Calculated properties

r2SCAN gives Ti$_{0.68}$Ta$_{0.32}$O$_{2.16}$ glass (remark: a learned potential made the glass) a static dielectric constant of 27.359. r2SCAN predicts that amorphous Si53Al47 oxynitride with 24% N (remark: a learned potential made the glass) has a static dielectric constant of 6.871. r2SCAN gives amorphous Si45Al23Zn21Ba11 oxide (remark: a learned potential made the glass) a static dielectric constant of 7.413. r2SCAN predicts that Si$_{0.7}$Ge$_{0.16}$Al$_{0.14}$O$_{1.93}$ glass (remark: a learned potential made the glass) has a static dielectric constant of 4.370. r2SCAN predicts that amorphous Hf76Al24 oxide (remark: a learned potential made the glass) has a static dielectric constant of 15.751. r2SCAN predicts that aluminum zirconium barium oxynitride glass (Zr/(Al+Zr+Ba) = 0.25, Ba/(Al+Zr+Ba) = 0.2, N/(N+O) = 0.13) (remark: a learned potential made the glass) has a static dielectric constant of 13.019. r2SCAN predicts that Ta$_{0.94}$Ga$_{0.06}$O$_{2.44}$ glass (remark: a learned potential made the glass) has a static dielectric constant of 18.113. r2SCAN gives Ga$_{0.53}$In$_{0.26}$Zn$_{0.21}$O$_{x}$ glass (remark: a learned potential made the glass) a static dielectric constant of 13.227. r2SCAN gives Ti$_{0.71}$Nb$_{0.24}$La$_{0.05}$O$_{2.1}$ glass (remark: a learned potential made the glass) a static dielectric constant of 30.550. r2SCAN gives Sn$_{0.44}$In$_{0.21}$Ga$_{0.18}$Al$_{0.17}$O$_{1.72}$ glass (remark: a learned potential made the glass) a static dielectric constant of 12.826. r2SCAN predicts that Zn$_{0.65}$In$_{0.35}$O$_{x}$ glass (remark: a learned potential made the glass) has a static dielectric constant of 13.991. r2SCAN predicts that Y$_{0.7}$Zr$_{0.16}$Hf$_{0.14}$O$_{1.65}$ glass (remark: a learned potential made the glass) has a static dielectric constant of 23.118. r2SCAN gives aluminum boron oxynitride glass (B/(Al+B) = 0.26, N/(N+O) = 0.22) (remark: a learned potential made the glass) a static dielectric constant of 7.722. r2SCAN predicts that Si$_{0.69}$P$_{0.21}$Sr$_{0.1}$O$_{2}$ glass (remark: a learned potential made the glass) has a static dielectric constant of 4.813. r2SCAN gives Ga$_{0.07}$Ge$_{0.35}$Se$_{0.58}$ glass (remark: a learned potential made the glass) a static dielectric constant of 14.575. r2SCAN predicts that In$_{0.57}$Zn$_{0.43}$O$_{x}$ glass (remark: a learned potential made the glass) has a static dielectric constant of 14.480.